NH2-covered α-cristobalite SiO2(101) (coverage 4.9 nm⁻²), reaction N-H* + WF6 → N-WF5* + HF (first ligand exchange), 1.63 nm² surface cell
functional: HSE06-D3(BJ)//r2SCAN+rVV10 with a ωB97M-V cluster correction
remark: r2SCAN+rVV10 missed its lab check on barriers; the surface is metastable, as it has a lower form
activation energy Ea measured from the adsorbed state: 0.84 eV
transition-state energy relative to the separated reactants: -0.08 eV
Ea,rev from an intermediate: 0.58 eV
overall energy barrier including desorption (largest rise from any state to a subsequent one): 1.08 eV

amorphous InGaZnO4 with 6.9 OH per nm², band of the O-H stretch of weakly hydrogen-bonded OH bonded to Ga and In (one mode per cell) at the reacting site before the step O-Si(SiCl3)Cl2* + H2O → O-Si(SiCl3)Cl(OH)* + HCl (earlier: Si2Cl6 binds at O-H and loses Cl as HCl; SiCl3 = trichlorosilyl), 1.2 nm² cell
functional: PBEsol
remark: one small patch, and a learned potential made the glass
avg. bond length (stretching bonds): 0.982 Å